Within r²SCAN+U+rVV10, trigonal CoTlAsCl₆ [P312] is found to have a Co–Cl nearest-neighbor distance of 2.45 Å, an As–Cl nearest-neighbor distance of 2.50 Å and a Tl–Cl nearest-neighbor distance of 3.14 Å.
Within r²SCAN+rVV10, orthorhombic InTe₂ [Cmcm] is found to have an average Bader volume of In of 20.5 Å³ and an average Bader volume of Te of 35.9 Å³.